Computed values

Task: estimate the transition-state theory on optB88-vdW//r²SCAN+rVV10 (no better than guessing on published processes) result for the initial uptake of RuO4 after the inhibitor 2,2,6,6-tetramethyl-3,5-heptanedione (enol) (100 Pa; a full layer wherever it stays) on bare Ru(0001) versus amorphous SiO2 with 4.1 OH per nm² (precursor at 10 Pa) (remark: r2SCAN+rVV10 missed its lab check on sticking probabilities; first steps on ideal surfaces, not a film's selectivity; one patch of a glass that a learned potential made; the limits are for a further step that takes 1 s or no time; the slab has a lower form; this approach missed its lab check on selectivity; uptake on Ru(0001) is rough; uptake on SiO2 may be too low).
Answer: lower limit of log10 of the uptake rate on Ru(0001) over that on SiO2 (150 °C) 10.1, lower limit of log10 of the uptake rate on Ru(0001) over that on SiO2 (250 °C) 4.9, lower limit of log10 of the uptake rate on Ru(0001) over that on SiO2 (350 °C) 4.7, upper limit of log10 of the uptake rate on Ru(0001) over that on SiO2 (150 °C) 22.2, upper limit of log10 of the uptake rate on Ru(0001) over that on SiO2 (250 °C) 7.4 and upper limit of log10 of the uptake rate on Ru(0001) over that on SiO2 (350 °C) 8.8